| Compound | Space group | Functional | Result |
|---|---|---|---|
| SrPdCr2O8 (strontium palladium chromium oxide) | #147 | r2SCAN meta-GGA | shear modulus μ 18.4 GPa; modulus of elasticity in tension 41.8 GPa; negative ratio of transverse to axial strain 0.13; theoretical density 4.06 g/cm3; K 9.9 GPa; universal elastic anisotropy index 7.3 |
| La2Pd5Cu2 | P4/mmm | r2SCAN meta-GGA | 3d orbital population per Cu atom (occupied states) 9.7; occupied Cu 3d band center relative to the Fermi level -2.95 eV |
| Sr3PdIn3Ge2 | P-62m | r2SCAN meta-GGA | Sr 4d contribution to N(EF) in states per eV per Sr atom 0.30; Pd 4d contribution to N(EF) in states per eV per Pd atom 0.15; In 5s contribution to N(EF) in states per eV per In atom 0.086; In 5p contribution to N(EF) in states per eV per In atom 0.39; Ge 4s contribution to N(EF) in states per eV per Ge atom 0.018; Ge 4p contribution to N(EF) in states per eV per Ge atom 0.39 |
| half-Heusler MnAuSn | - | r2SCAN meta-GGA | d ln M/d ln V 0.29; K 91.5 GPa |
| La4 Pt1 S1 Se2 | #10 | r²SCAN+rVV10 | mean Bader charge on lanthanum atoms 1.59 e; mean Bader charge on platinum atoms -1.96 e; mean Bader charge on selenium atoms -1.44 e; mean Bader charge on sulfur atoms -1.53 e |
| SrRhIrO6 (strontium rhodium iridium oxide) | #149 | r2SCAN meta-GGA | shortest Ir–O distance 1.93 angstrom; shortest Rh–O distance 1.97 angstrom; shortest Sr–O distance 2.52 angstrom |
| intermetallic ErCuIn | #189 | r2SCAN meta-GGA | ρ × λ (worst axis) 40.4 ×10⁻¹⁶ Ω m² |
| CaLaPt2P2 (calcium lanthanum platinum phosphide) | #164 | r2SCAN meta-GGA | plasma frequency 3.95 eV; vF,rms 8.08 ×10⁵ m/s; ρ0λ product 25.9 ×10⁻¹⁶ Ω m²; lowest free-carrier plasma energy 0.81 eV; maximum Drude plasma frequency 4.80 eV; ρ0λ along the best axis 17.5 ×10⁻¹⁶ Ω m² |
| Sc3RhO (scandium rhodium oxide) | #140 | r2SCAN meta-GGA | Sc 3d contribution to N(EF) in states per eV per Sc atom 0.84; Rh 4d contribution to N(EF) in states per eV per Rh atom 0.41; O 2p contribution to N(EF) in states per eV per O atom 0.026 |
| Ca1 O10 P2 Zn2 | #60 | HSE06 hybrid DFT | maximum magnitude of the atomic-sphere moment μ(O) 0.56 μ_B |
| ordered In0.25Ga0.75N | #156 | r2SCAN meta-GGA | 5s orbital population per In atom (occupied states) 0.7; DOS-weighted average of E − E_VBM over occupied In 5s states -6.32 eV; 5p orbital population per In atom (occupied states) 1.0; DOS-weighted average of E − E_VBM over occupied In 5p states -3.44 eV; 4s orbital population per Ga atom (occupied states) 0.8; DOS-weighted average of E − E_VBM over occupied Ga 4s states -7.42 eV |
| Ti2NbSe6 | C2/m | r²SCAN+rVV10 | shortest Ti–Se distance 2.54 angstrom; shortest Nb–Se distance 2.58 angstrom |
| MnFe2CuN (manganese iron copper nitride) | #123 | r2SCAN meta-GGA | Cu-site Vzz 0.12 ×10²¹ V/m²; quadrupole asymmetry parameter for copper 0.00; Cu quadrupolar coupling magnitude 0.665 MHz; highest ν_NQR(Cu) 0.332 MHz; N-site Vzz 0.65 ×10²¹ V/m²; quadrupole asymmetry parameter for nitrogen 0.00 |
| BaPt2SnAs (barium platinum tin arsenide) | #11 | r2SCAN meta-GGA | intensity reflection coefficient at 450 nm 38 %; intensity reflection coefficient at 550 nm 55 %; intensity reflection coefficient at 633 nm 60 %; intensity reflection coefficient at 650 nm 60 % |
| intermetallic ZrTiZnIn | #99 | r2SCAN meta-GGA | shortest Ti–Zn distance 2.78 angstrom; shortest Zr–Zn distance 2.89 angstrom; first-neighbor distance r(In–In) 3.01 angstrom |
| CsNpTe2 | P63/mmc | r²SCAN+rVV10 | DOS-weighted average of E − E_VBM over occupied Te 5s states -10.84 eV; 5p orbital population per Te atom (occupied states) 4.7; DOS-weighted average of E − E_VBM over occupied Te 5p states -2.33 eV |
| C3 Ge3 Sc4 Zr2 | #15 | r2SCAN meta-GGA | density of states at the Fermi level 0.36 per eV per atom |
| Tl2PbTa2O7 (thallium lead tantalum oxide) | #139 | r2SCAN meta-GGA | calculated direct band gap 2.93 eV; calculated Eg^SOC 2.28 eV |
| As1 O1 Sr1 Zn1 | #164 | r2SCAN meta-GGA | in-plane (ab) hole effective mass 0.32 m_e |
| Hf5TiIn6 | Immm | r2SCAN meta-GGA | density of states at the Fermi level with spin-orbit coupling 0.59 per eV per atom |
| F8 H11 N1 | #14 | r²SCAN+rVV10 | calculated band-gap energy 8.33 eV |
| K2CoCl2F4 | C2/m | r²SCAN+U | net magnetization 0.00 μ_B/atom |
| As1 Ni1 O4 Tl1 | #148 | r²SCAN+U | 6s orbital population per Tl atom (occupied states) 1.9; DOS-weighted average of E − E_VBM over occupied Tl 6s states -2.73 eV; 6p orbital population per Tl atom (occupied states) 0.5; DOS-weighted average of E − E_VBM over occupied Tl 6p states -2.49 eV; 3d orbital population per Ni atom (occupied states) 8.2; DOS-weighted average of E − E_VBM over occupied Ni 3d states -2.30 eV |
| Br4 Cl2 K2 Np1 | #12 | r²SCAN+rVV10 shifted to the HSE06 gap | E_onset (direct absorption, α = 1/μm) 3.48 eV; calculated absorption onset energy minus bandgap 0.15 eV; E_onset (direct absorption, α = 10/μm) 4.42 eV; α at 589 nm (direct transitions only) 0.00 per μm; maximum theoretical PV efficiency for a 0.5-micrometer-thick absorber (direct absorption only) 0.5 % |
| intermetallic MnCuAl2 | #123 | r2SCAN meta-GGA | d ln M/d ln V 1.06; K 115 GPa |
| intermetallic TiCu4Zn | #47 | r2SCAN meta-GGA | first-neighbor distance r(Cu–Cu) 2.56 angstrom; shortest Cu–Zn distance 2.58 angstrom; first-neighbor distance r(Ti–Ti) 2.61 angstrom |
| intermetallic Ca3Ag2Zn | #123 | r2SCAN meta-GGA | ratio of absorption cross-section to particle volume for a small sphere suspended in water at wavelengths of 400 to 700 nm 43 μm²/μm³; ratio of absorption cross-section to particle volume for a small sphere suspended in water at wavelengths of 700 to 1350 nm 5.6 μm²/μm³ |
| K5Ti2S6 (potassium titanium sulfide) | #15 | r²SCAN+rVV10 | calculated direct band gap 1.44 eV |
| high-pressure orthorhombic FeP4 | - | r2SCAN meta-GGA | elastic constant C44 83.1 GPa; elastic constant C55 116 GPa; elastic constant C66 185 GPa |
| N1 Ni1 Sb1 Sr2 | #123 | r2SCAN meta-GGA | ΔEf -0.79 eV atom⁻¹ |
| intermetallic Sr2Ca3Zn2 | #12 | r2SCAN meta-GGA | average volume per atom 36.5 Å3/atom |
| intermetallic NbFeNiRh | #47 | r2SCAN meta-GGA | Nb 4d contribution to N(EF) in states per eV per Nb atom 0.33; Fe 3d contribution to N(EF) in states per eV per Fe atom 0.55; Ni 3d contribution to N(EF) in states per eV per Ni atom 0.24; Rh 4d contribution to N(EF) in states per eV per Rh atom 0.17 |